First-principles data

| crystal | functional | minimum Zr-Zr internuclear distance [Å] |
|---|---|---|
| (202̄3)[12̄10] STGB in hcp Zr | r²SCAN | 2.79 |